First-principles data

1. HfBC (P-6m2): RPA@r2SCAN (remark: doubtful: the cell and its end members may not have kept one structure) mixing energy relative to HfB2 and HfC2 in the P6/mmm structure 159.2 meV per atom